First-principles data

formula, space group, system, method, remark, result
BaF2 bulk phase, Fm-3m, etch reaction BaF2(s) + 2 CH4(g) → Ba(CH3)2(g) + 2 HF(g), rev-vdW-DF2//r²SCAN+rVV10, only r2SCAN+rVV10 has a lab check's verdict, overall reaction energy per atom removed 9.38 eV
α-Al2O3, No. 167, "nearest-neighbor N(O)–Si(Al) pair, energetically preferred configuration in each charge state", DD-r²SCAN, not checked against measurements, lowest principal value of the elastic dipole (positive if it expands the crystal) (charge 0) -2.7 eV; middle principal value of the elastic dipole (positive if it expands the crystal) (charge 0) -1.7 eV; highest principal value of the elastic dipole (positive if it expands the crystal) (charge 0) -0.3 eV
monoclinic Ga2O3, -, "Na(Ga) defect, Ga site type: 6 × O at mean 2.00 Å, spin polarization 1 μB at q = -1 and 0 μB at q = -2", DD-r²SCAN + one-dimensional multiphonon theory with HSE06 coupling, "the host also self-traps holes; from an extrapolated curve; such values missed their lab check badly, and real capture can be far faster", direct multiphonon capture cross-section at 300 K (hole capture at charge -2) 2.3e-15 cm²
H interstitial defect in amorphous InGaZnO4, -, "Δμ = 0 relative to ½H2, E_F = CBM, sample 8 with 168 atoms", HISS, "a learned potential made the glass; the activation energy is too high, to judge by measurements; corrected for the glass's own relaxation", lowest formation energy plus long-range migration barrier (charge +1) 0.68 eV
perovskite-type BaTiO3 in which lanthanum replaces 2 of the barium atoms and gallium replaces 2 of the titanium atoms in 8 formula units, -, "one quasi-random cell, stress-free, space group Cm, pseudocubic axes a ≤ b ≤ c, single domain at 0 K and fixed strain", DFT-PBEsol, "the same calculation in r2SCAN+rVV10 missed its lab check; seems to include a switch that may be irreversible; the cell is polar, so this may be a frozen ferroelectric's response", "permittivity between fields of ±1 MV/cm (along a) 192; polarization induced by 1 MV/cm (along a, in the stiffer sense) 10.39 μC/cm²; energy density stored at 1 MV/cm (along a, in the stiffer sense) 4.19 J/cm³; polarization induced by 1 MV/cm (along a, in the softer sense) 23.50 μC/cm²; energy density stored at 1 MV/cm (along a, in the softer sense) 4.08 J/cm³"
the aqueous cleavage of the Si-O bond of SiF3-OSiH3 (a cluster model of SiO2) by HF2⁻, -, "1 further explicit water, etchant at 1 mol/L, associative path", DLPNO-CCSD(T)/CBS//B3LYP-D4 plus ωB97M-V/SMD solvation, this method missed its lab check; with so few waters the barrier may be far off, "Gibbs energy barrier at 25 °C (largest rise from the reactants or any minimum reached first) 31.6 kJ/mol; log10 of the Eyring rate per bond in s⁻¹ (25 °C, 1 mol/L of etchant) 7.3"
Fe in place of Hf at the 180° domain wall on (010) in polar orthorhombic (Pca21) Hf0.5Zr0.5O2, -, "with the tetragonal pattern reversed and the polar layers in register, which is locally Pbca, cations ordered in planes that alternate along c, charge -1, defect at (0, 0, 0) of the non-polar parent's cell, one defect per 53 Å² of wall, wall moving with oxygen crossing the cation plane", LDA on r²SCAN+rVV10 geometries, "not checked against measurements; uncorrected for its images' field, which can attract the wall", barrier for the wall to step through the defect (easier direction) 0.772 eV; barrier for the wall to step through the defect (harder direction) 0.790 eV; highest overall climb for the wall to pass the defect (easier direction) 0.811 eV; highest overall climb for the wall to pass the defect (harder direction) 0.812 eV
"amorphous mixed oxide of indium, gallium and zinc in the atomic proportions 3:2:1", -, "O atom (bonded to 2 In and 1 Ga; 2.96 Å from the defect) at an O vacancy (charge 0; the missing O was bonded to 1 In and 2 Ga; nearest metals Ga at 1.5 Å, Ga at 1.7 Å, In at 2.7 Å, Ga at 3.3 Å and Zn at 3.6 Å)", LAK on r²SCAN geometries, such values missed their lab check; a learned potential made the glass, quadrupole coupling C_Q of ¹⁷O 5.05 MHz
gaseous HCOOH, -, name: formic acid, binary-encounter-Bethe (BEB) theory on G0W0 levels//ωB97X-D3(BJ), not checked against measurements, total electron-impact ionization cross section at 100 eV 5.42 Å²; total electron-impact ionization cross section at 200 eV 4.67 Å²; total electron-impact ionization cross section at 500 eV 2.93 Å²; total electron-impact ionization cross section at 1000 eV 1.82 Å²
non-crystalline In-Ga oxide of metal composition In:Ga = 1:2, -, "O atom (bonded to 1 In and 3 Ga at 1.93 to 2.15 Å), defect-free, melt-quenched sample 4", HSE06 on r²SCAN geometries, such values missed their lab check; a learned potential made the glass, quadrupole coupling C_Q of ¹⁷O 1.86 MHz
individual Cl atom on the (110) surface of Ag, -, -, transition-state theory on PBEsol with r²SCAN+rVV10's prefactor, "the same calculation in r2SCAN+rVV10 missed its lab check on barriers; only a scale, as the barrier is under 3 kT", rate per path of hopping in the easiest direction (25 °C) 5.7e+10 s⁻¹; rate per path of hopping in the easiest direction (100 °C) 7.4e+10 s⁻¹; rate per path of hopping in the easiest direction (250 °C) 1e+11 s⁻¹; rate per path of hopping in the easiest direction (400 °C) 1.2e+11 s⁻¹
"free-standing ZrO2 slab (parent phase: monoclinic P21/c, orientation: (001), cation layers: 6)", -, "Nb,N co-doped 2×1 cell, 1 Nb on Zr and 1 N on O per 54 Å² cell, bare, dopants in the second cation layer", PBEsol on r²SCAN+rVV10 geometries, not checked against measurements, solution energy (taking up monoclinic NbON and giving off monoclinic ZrO2) 0.479 eV per Nb; change on doping in the vacuum-level step (face near the dopants minus far face) 0.14 eV
reaction Rh(C2H4)2(acac)* + O* → Rh(C2H4)2* + CH3C(O)2CHC(CH3)O* on Rh(100), -, acac: acetylacetonate, r²SCAN+rVV10//rev-vdW-DF2, "the same calculation in rev-vdW-DF2 missed its lab check; only an estimate, as no saddle converged", activation barrier from the separately adsorbed reactants 2.01 eV
CaF2, No. 225, "diffusion of calcium-site gallium via calcium vacancies, path: the lowest for long-range travel, charge -1", DFT-PBEsol, a rival form or path lies close; not checked against measurements, migration volume (positive if pressure raises the barrier) 8.9 Å³; slope of the migration barrier with tensile biaxial strain in the (001) plane (minimum over orientations) -120 meV/%; slope of the migration barrier with tensile biaxial strain in the (001) plane (maximum over orientations) 26 meV/%; slope of the migration barrier with tensile strain under uniaxial stress along [110] (minimum over orientations) -89 meV/%; slope of the migration barrier with tensile strain under uniaxial stress along [110] (maximum over orientations) 102 meV/%
"splitting of surface-bound SiH3F into surface-bound SiH3 and one fluorine adatom on the nickel/silicon-terminated (010) face of NiSi (b the shortest axis, c the longest)", -, -, rev-vdW-DF2, this method missed its lab check, activation barrier from the adsorbed reactant 0.62 eV; energy of the transition state relative to the gas-phase reactant -0.28 eV
non-crystalline Ga-Zn oxide of metal composition Ga:Zn = 1:1, -, "Ga atom (bonded to 4 O; 3.69 Å from the defect) at an O vacancy holding one H (charge +1; as H on metal; the missing O was bonded to 2 Ga and 1 Zn; nearest metals Ga at 1.8 Å, Zn at 2.0 Å, Ga at 2.8 Å, Ga at 3.5 Å and Ga at 3.6 Å)", DFT-r2SCAN, "not checked against measurements; a learned potential made the glass; without the cell's charged background, about 0.2 eV higher per unit of positive charge; with the core hole its sign may differ", initial-state Ga 1s binding-energy shift (relative to its element's mean in the defect-free film) -0.12 eV; initial-state Ga 1s binding-energy shift (relative to the same atom without the defect) 0.12 eV
protonolysis reaction BCl3(g) + CH3SH(g) → BCl2SCH3(g) + HCl(g), -, -, transition-state theory with Eckart tunneling on ωB97M-V//ωB97X-D3(BJ), this method missed its lab check on rates, "log10 of the reaction probability per collision (100 °C, high-pressure limit) -14.2; log10 of the reaction probability per collision (200 °C, high-pressure limit) -12.3; log10 of the reaction probability per collision (300 °C, high-pressure limit) -10.9; log10 of the reaction probability per collision (400 °C, high-pressure limit) -9.9"
"TiO2-terminated (001) surface of tetragonal SrTiO3, bare before adsorbing 2.5 HF per nm²", -, 1.21 nm² slab cell, RPBE//r²SCAN+rVV10, "a rebuilt layer, which a real surface needn't reach", shift of the vacuum level from the unmodified surface (against the potential deep in the slab) 0.61 eV
c-BN, -, "nearest-neighbor S(N)–H(i) pair, charge +1, spin 1/2, about Cs symmetry, nucleus: H with 1 N at 1.03 Å and 1 B at 1.34 Å, part of the defect, 1.34 Å from the atom with the most spin", r²SCAN on HSE06 geometries, this charge is never the stable one, isotropic ¹H hyperfine coupling a -22.9 MHz; axial ¹H hyperfine coupling b (A∥ = a + 2b) 54.4 MHz; net spin on the atom (in its Voronoi cell) 0.133 electrons
"Ge(111), with one H on each top Ge atom", -, "etch step (*Ge)3GeCl + H2O(g) → (*Ge)2GeCl(OH) + *GeH (H2O breaking the Ge-Ge back bond), 1.25 nm² cell", rev-vdW-DF2//r²SCAN+rVV10, r2SCAN+rVV10 missed its lab check on barriers, activation barrier (from the adsorbed state) 2.15 eV; transition-state energy (relative to the separated reactants) 1.95 eV; reverse barrier 1.11 eV
2H-WSe2, -, "Va(W) defect, N↑ − N↓ equivalent to 2 μB at q = -2 and 1 μB at q = -3", DFT-r2SCAN, the spin is unsure; one charge would lose its carrier to a band; an unsure charge correction; such values missed their lab check, "relaxation energy (charge -2, from the geometry of charge -3) 0.07 eV; Huang Rhys factor (charge -2, from the geometry of charge -3) 5.8; effective phonon energy (charge -2, along the -2/-3 configuration coordinate) 11 meV; relaxation energy (charge -3, from the geometry of charge -2) 0.06 eV; Huang Rhys factor (charge -3, from the geometry of charge -2) 5.0; effective phonon energy (charge -3, along the -2/-3 configuration coordinate) 11 meV"
baddeleyite-type HfO2, -, "nearest-neighbor C(O)–Lu(Hf) pair, energetically preferred configuration in each charge state", DD-r²SCAN, not checked against measurements, "lowest principal value of the elastic dipole (positive if it expands the crystal) (charge +3, Fermi level at the valence band top) 4.1 eV; middle principal value of the elastic dipole (positive if it expands the crystal) (charge +3, Fermi level at the valence band top) 13.7 eV; highest principal value of the elastic dipole (positive if it expands the crystal) (charge +3, Fermi level at the valence band top) 22.3 eV"
"ZnS, layered hexagonal, buckling suppressed by constraint, Mg dopant on 16.7% of cation sites", -, "0 GPa, Zn40Mg8S48 quasirandom supercell, single configuration", r²SCAN+rVV10, -, mean Bader charge of Zn 1.01 e; mean Bader charge of Mg 1.69 e; mean Bader charge of S -1.12 e
AlP, No. 216, "Zn on Al's site at the Al core of the 30° Shockley partial, Burgers vector 1/6⟨112⟩, line along ⟨110⟩, glide plane (111), core structure: glide set, with its core atoms paired along the line, one defect per 15.5 Å of line", dielectric-dependent r²SCAN hybrid on r²SCAN geometries, "the same calculation in r2SCAN missed its lab check in Si; includes the potential of a charged line, which depends on the cell", "binding energy to the dislocation (positive if they attract, Fermi level 55% of the way up the gap, charge +1 at the core and -1 in the bulk) 1.19 eV"
"amorphous mixed oxide of indium, gallium and zinc in the atomic proportions 2:1:2", -, "O atom (bonded to 1 In and 3 Zn; 2.95 Å from the defect) at interstitial H (charge -1; as H on metal; nearest metals Zn at 1.7 Å, Zn at 1.7 Å, In at 3.2 Å, In at 3.2 Å and Zn at 3.5 Å)", HSE06 on r²SCAN geometries, such values missed their lab check; a learned potential made the glass; usually not the lowest form at this charge, quadrupole coupling C_Q of ¹⁷O 2.32 MHz
rutile GeO2, No. 136, "W(Ge) defect, +1 charge state with 1 unpaired e⁻", DFT-r2SCAN, -, on-site force constant of W (softest direction) 32.4 eV/Å²; on-site force constant of W (intermediate direction) 35.0 eV/Å²; on-site force constant of W (stiffest direction) 54.3 eV/Å²
the gas-phase ion-pair formation e⁻ + MoF5(hmds) → MoF5⁻ + hmds⁺ (rearranged) + e⁻, -, hmds: bis(trimethylsilyl)amido, PBE0-D3(BJ)//ωB97X-D3(BJ), not checked against measurements, thermochemical threshold energy at 0 K 4.81 eV
gaseous OsS2, -, name: osmium disulfide, G0W0@ωB97X-D3(BJ)//ωB97X-D3(BJ), not checked against measurements, "binding energy of occupied level 13 (counted from the highest, with levels of like energy grouped) 12.7 eV; binding energy of occupied level 14 (counted from the highest, with levels of like energy grouped) 13.1 eV; binding energy of occupied level 15 (counted from the highest, with levels of like energy grouped) 13.2 eV; binding energy of occupied level 16 (counted from the highest, with levels of like energy grouped) 13.6 eV; binding energy of occupied level 17 (counted from the highest, with levels of like energy grouped) 21.3 eV; binding energy of occupied level 18 (counted from the highest, with levels of like energy grouped) 21.9 eV"
CdTe, F-43m, "Cd vacancy at the Cd core of the 30° Shockley partial, Burgers vector 1/6⟨112⟩, line along ⟨110⟩, glide plane (111), core structure: glide set, unreconstructed, one defect per 18.5 Å of line", DFT-r2SCAN, -, distance of its best site from the core's centre (charge -2) 0.1 Å; excess Voronoi volume of its best site in the clean core (charge -2) 15.4 %
the reaction SiCl2(CH3)2* → SiCl2CH3* + CH3* on Ni(111), -, -, optB88-vdW//rev-vdW-DF2, "the same calculation in rev-vdW-DF2 missed its lab check; only an estimate, as no saddle converged; further bonds break past the saddle", activation barrier from the adsorbed reactant 0.70 eV; energy of the transition state relative to the gas-phase reactant 0.05 eV
"N-terminated rock-salt TaN(111), 7 atomic planes thick, sandwiched between CsCl-type IrAl(110)", -, "stacking sequence from the bottom, 8:12:8 surface-cell match, coherency strain at most 3.2%, relative azimuthal rotation of close-packed rows between neighbours 7° then 7°", DFT-r2SCAN, an idealized interface; a layer is distorted or partly rebuilt, interlayer spacing (between the lower IrAl and the TaN) 2.88 Å; shortest Al-N distance (between the lower IrAl and the TaN) 2.79 Å; shortest Ir-N distance (between the lower IrAl and the TaN) 3.38 Å
beta-SiC, -, "nearest-neighbor B(C)–P(Si) pair, 3C polytype, charge 0, C3v symmetry, atom: the defect's P, with 3 C and 1 B as neighbours", DFT-r2SCAN, -, "on-site force constant (stiffest axis, with all other atoms held) 31.8 eV/Å²; on-site force constant (middle axis, with all other atoms held) 27.3 eV/Å²; on-site force constant (softest axis, with all other atoms held) 27.3 eV/Å²"